r2SCAN-D4//ωB97X-D3(BJ) run on gas-phase dissociation Ga(acac)3 → Ga(acac)2 + acac, acac: acetylacetonato (remark: not checked against measurements) finished: 0 K bond dissociation energy = 4.03 eV
ωB97M-V/C-PCM//B3LYP-D4 run on aqueous cleavage of the Si-H bond of Si(SiH3)(NH2)(OH)-H (a cluster model of silicon with nitrogen) by OH⁻, 3 further explicit waters, etchant at 1 mol/L, associative path (remark: this method missed its lab check) finished: ΔG‡(25 °C, largest rise from reactants or any earlier minimum) = 42.4 kJ mol⁻¹, log10 of the Eyring rate constant per bond (s⁻¹) at 25 °C and 1 M etchant = 5.4
rev-vdW-DF2 run on elementary step Al(C2H5)2* + IrF6* → Al(C2H5)2F* + IrF5* on Al/Ir-terminated IrAl(110) (remark: this method puts whole depositions too far uphill; the surface itself rearranges) finished: surface reaction energy ΔE, each adsorbate in its own cell = -3.04 eV
HSE06 on r2SCAN geometries run on an extra Cu atom in amorphous AlN, mean over cells' lowest sites (remark: not checked against measurements; a learned potential made the glass; a charge between them is left out, as it didn't stay on the guest) finished: ε(+/-) − Ev = 2.61 eV
rev-vdW-DF2 run on C6H6(ads) layer on Mo2N(001) (β phase, Mo/N-term.), 1.08 nm² cell (remark: not checked against measurements; a forced packing, past saturation) finished: mean adsorption energy per adsorbate at 4.6 per nm² (negative values mean binding) = 0.21 eV
rev-vdW-DF2//r2SCAN+rVV10 run on amorphous HfO2 with 6.7 OH per nm², reaction OH* + MeSH → SMe* + H2O (MeSH = methanethiol), 1.19 nm² cell (remark: not checked against measurements; one patch of a glass that a learned potential made; the product isn't quite the equation's) finished: reaction energy from the separated reactants to the adsorbed products = -0.34 eV, overall reaction energy, separated reactants to separated products = 0.13 eV
r2SCAN with HSE06 band edges run on YAG (Al5O12Y3), substitutional W on the Y site (remark: spin-orbit coupling matters here, and is left out; less sure for a partly filled d or f shell; the carriers may be the host's own; a charge may not be stable; the host's gap may be too narrow) finished: ε(0/-) − Ev = 5.89 eV, Ec − ε(0/-) = 0.37 eV
r2SCAN-D4//ωB97X-D3(BJ) run on gas-phase reaction Si(CH3)3(N(CH3)2) + Si(NH2)(OSiH3)3 → Si(CH3)3(NHSi(OSiH3)3) + HN(CH3)2, second reactant: a molecular model of an amino group on oxide; surface modeled: silicon oxynitride (remark: not checked against measurements) finished: enthalpy of reaction at 298 K = -21.2 kJ mol⁻¹
rev-vdW-DF2 run on cyclo[CCHCHCHCHCH] surface species on copper (111) finished: nearest surface Cu distance from adsorbate C = 1.98 Å, r_max(C–C), adsorbate-internal bonds = 1.43 Å
DFT (r2SCAN) run on amorphous InGaO_x (In/Ga = 1/5), O atom (neighbours Ga at 1.85 Å (which has 4 O), Ga at 1.90 Å (4 O), Ga at 1.96 Å (5 O); 2.46 Å from the defect) at an O vacancy holding two H (charge +1; as two H on metals; the missing O was bonded to 1 In and 3 Ga; nearest metals Ga at 2.1 Å, Ga at 2.3 Å, In at 2.3 Å, Ga at 2.9 Å and In at 3.6 Å) (remark: a learned potential made the glass; the structure isn't a minimum in HSE06; this form is never the stable one in HSE06) finished: spin-up minus spin-down s-electron count in the atomic PAW sphere = 0.003 electrons, l = 1 projected spin population in the atom's PAW augmentation sphere = 0.069 electrons
HSE06 on r2SCAN geometries run on a-In–Ga–Zn–O with cation ratio In:Ga:Zn = 1:4:1, H atom (neighbours Ga at 1.59 Å (which has 3 O), Ga at 1.99 Å (5 O); nearest O at 2.46 and 2.62 Å) at an O vacancy holding one H (charge +1; as H on metal; the missing O was bonded to 3 Ga; nearest metals Ga at 1.8 Å, Ga at 2.0 Å, Ga at 2.1 Å, Ga at 2.8 Å and Ga at 3.4 Å) (remark: such values missed their lab check, which had only other elements; a learned potential made the glass) finished: ²H quadrupole coupling constant C_Q = 0.085 MHz, quadrupolar asymmetry parameter ηQ = 0.20
r2SCAN+rVV10 run on Ru(0001) with 4.0 Cl per nm² on its terrace, etch step *RuOCl2 + *Cl → RuOCl3(g) (the Ru is an adatom, and takes Cl from the terrace), 1.01 nm² cell (remark: not checked against measurements) finished: surface reaction energy before product desorption = 0.42 eV, reaction energy to the adsorbed product in its lowest form found = -0.07 eV
DFT (r2SCAN) run on YPd2O4 (I41/a) finished: lattice parameter along the a axis = 5.746 Å, c lattice constant = 10.004 Å
HSE06-D3//r2SCAN+rVV10 run on AlN(0001) with three F for every four top Al atoms and adsorbed H2O, coverage 1.00 per nm², intact (remark: not checked against measurements; the slab has an unscreened polarization field; a bond of the surface opens) finished: adsorbate binding energy Eb (more negative = stronger binding) = -2.28 eV
RPBE on rescaled r2SCAN geometries run on Al2Cu (I4/mcm), suspended 0.49 nm diameter [110]-oriented nanowire, 11 atoms per repeat, as Al7Cu4 (remark: not checked against measurements; partly reconstructed from the ideal cut) finished: formation energy per atom relative to the bulk compound at 0 K (chemical potential of excess atoms taken from copper metal) = 0.962 eV/atom, excess energy normalised by nominal surface area (T = 0 K, extra atoms referred to copper metal) = 1.26 J m-2
r2SCAN-D4//ωB97X-D3(BJ) run on O⁺ fragment ion production via e⁻ + ReO2Cl → ReOCl + O⁺ + 2e⁻ in the gas phase (remark: not checked against measurements) finished: reaction threshold energy from thermochemistry at 0 K = 20.69 eV
a collision-limit estimate on ωB97M(2)//PBE0-D3(BJ) run on gas-phase reaction ScCp2(SMe) → ScCp2 + SMe (remark: not checked against measurements) finished: log10 of the upper limit to the high-pressure-limit rate constant (s⁻¹) at 200 °C = -20.2, log10 of the upper limit to the high-pressure-limit rate constant (s⁻¹) at 300 °C = -13.4, log10 of the upper limit to the high-pressure-limit rate constant (s⁻¹) at 400 °C = -8.6
r2SCAN+rVV10 on rescaled rev-vdW-DF2 geometries run on Sc substituting for one Si atom at a depth of 0.6 Å in Si-terminated C54 TiSi2(111), axes a < b < c (remark: the same calculation in rev-vdW-DF2 missed its lab check on pure metals; the clean surface is partly reconstructed; metastable, as a structure with a displaced host atom lies over 1 eV lower) finished: formation energy of substitutional Sc on the Si site (referenced to the elemental solids) = 0.63 eV, segregation energy E_seg with respect to the same type of site at a depth of 4.4 Å (negative if this site is favoured) = -0.34 eV
r2SCAN+rVV10//rev-vdW-DF2 run on reaction NiCl* → Ni* + Cl* on Al/Ni-terminated NiAl(110) precovered with 7.5 Al(CH3) per nm², 0.94 nm² cell (remark: the same calculation in rev-vdW-DF2 missed its lab check on clean surfaces' barriers; the layer rearranges into a higher form than its reference, and a lower one may exist; an adsorbed state may be short-lived; the barrier may be too high, as the path starts above the reactants' lowest state; a reactant or product has no intact minimum) finished: activation energy from the adsorbed reactant = 1.07 eV
r2SCAN+rVV10 run on isolated slab with 6 metal-atom layers built from bulk ferroelectric Pca21 ZrO2 in the (001) orientation, polar axis c, with 1 × (O replaced by N on the positive face and O replaced by F on the negative face) per 27 Å² cell (remark: not checked against measurements; the k-mesh can miss a band edge) finished: ionization potential of the positively poled surface = 7.46 eV, ionization energy (IE) at the face with negative polarization charge = 6.95 eV, electron affinity of the positive polar surface = 4.09 eV, Eea (negatively polarised face) = 3.58 eV, calculated bandgap energy (counting any surface states) = 3.4 eV
r2SCAN (VASP) run on GaP (F-43m), Tl_Ga at the ISF on the (111) plane, charge 0 (remark: not checked against measurements) finished: ΔE_seg (site adjacent to the fault plane, nearest position, negative = segregation favored) = -0.043 eV
DFT (r2SCAN) run on Si (Fd-3m), vanadium impurity on a silicon site at a pure-edge Lomer dislocation, Burgers vector 1/2⟨110⟩, line along ⟨110⟩, glide plane (001), core structure: 5/7 ring, one defect per 15.4 Å of line (remark: not checked against measurements; the crystal between the cell's cores is strongly sheared) finished: charge transition level ε(0/-1) in the bulk, relative to the VBM = 0.10 eV
CCSD(T)//ωB97X-D3(BJ) run on the gas-phase dissociative ionization e⁻ + PtMe3 → PtMe2 + CH3⁺ + 2 e⁻ (remark: not checked against measurements) finished: reaction threshold energy from thermochemistry at 0 K = 11.00 eV
a collision-limit estimate on r2SCAN-D4//PBE0-D3(BJ) run on gas-phase reaction [InEt]2 → 2 InEt (remark: not checked against measurements) finished: log10 of the upper limit to the high-pressure-limit rate constant (s⁻¹) at 200 °C = 11.5, log10 of the upper limit to the high-pressure-limit rate constant (s⁻¹) at 300 °C = 12.6
optB88-vdW//rev-vdW-DF2 run on reaction ScCl* → Sc* + Cl* on Al/Sc-terminated Al3Sc(111) precovered with 13.8 Al per nm², 1.16 nm² cell (remark: this method puts whole depositions too far uphill) finished: surface reaction energy ΔE, each adsorbate in its own cell = 1.21 eV
r2SCAN+rVV10 run on Si28B6P4O75 model of BPSG with three B and two P for every 14 Si, reaction B-O + HF → B-F + H-O of one molecule with one B-O bond, at one 1.35 Å bond picked for a low product, with the attacked B bonded to 3 O, and the leaving O to 1 B and 1 Si at an angle of 134° to the bond, at the transition state (remark: the glass is a bond-switching model; the attacked bond doesn't fully break) finished: Bader atomic charge Q of the attacked boron centre = 2.44 e, Bader charge of the leaving oxygen = -1.54 e, Bader effective charge of the F atom originating from the molecule = -0.78 e, q_Bader(transferred H) = 0.68 e
r2SCAN with semicore states run on amorphous In-Ga oxide (In:Ga = 3:1), O atom (bonded to 1 In and 2 Ga at 1.86 to 2.14 Å), defect-free, quenched sample 3 (remark: such values missed their lab check; a learned potential made the glass) finished: ¹⁷O quadrupole coupling constant (C_Q) = 4.90 MHz
rev-vdW-DF2 run on dmbd adsorbed on Al-terminated RuAl(100), dmbd: 2,3-dimethylbutadiene (remark: this method missed its lab check on binding energies) finished: free energy of adsorption with harmonic vibrational contributions at 200 °C and 10 Pa = -0.65 eV, free energy of adsorption with harmonic vibrational contributions at 300 °C and 10 Pa = -0.37 eV, free energy of adsorption with harmonic vibrational contributions at 400 °C and 10 Pa = -0.09 eV
rev-vdW-DF2 run on Al[CH3CH(CH2)CH3]3 adsorbed on Al3Ti(110) terminated by a layer of Al atoms finished: change in zero-point vibrational energy (ZPVE) upon adsorption = 0.02 eV, sum of net atomic Bader charges over the adsorbate = -0.47 e, ΔΦ upon adsorption (1 adsorbate per 1.87 nm²) = -0.21 eV, highest harmonic wavenumber of the adsorbate = 3003 cm-1
RPBE//r2SCAN+rVV10 run on InP(110) + 10.9 Cl/nm² (adsorbed on the bare surface), removal of one surface atom as PCl3(g), 1.47 nm² cell (remark: not checked against measurements; a rebuilt layer, which a real surface needn't reach; an upper bound) finished: lowest removal energy found among the sites, with any ligands supplied by the surface = 0.92 eV
HSE06 on r2SCAN+rVV10 geometries run on O-deficient, La-doped monoclinic HfO2 (P21/c), 18.8% of cation sites holding La and 4.69% of O sites empty for charge neutrality, stress-free, one quasi-random Hf26La6O61 cell (remark: not checked against measurements; the polar phase is strongly distorted) finished: highest occupied state relative to that of the ferroelectric Pca2_1 phase (anion alignment) = -0.08 eV, CBO with respect to the polar Pca21 phase, aligned at the anions = 0.19 eV
ωB97M-V/C-PCM//B3LYP-D4 run on Si-Ge bond oxidation in an aqueous medium with Cl2 as the oxidizing agent (SiGe represented by a Si(GeH3)(OH)2-GeH3 cluster), 3 further explicit waters, etchant at 1 mol/L, one-step oxidation (remark: this method missed its lab check; the change with temperature is unreliable; ωB97M-V's barriers for Ge and SiGe are far above those from measured etch rates) finished: log10 of the Eyring rate constant per bond (s⁻¹) at 80 °C and 1 M etchant = -1.5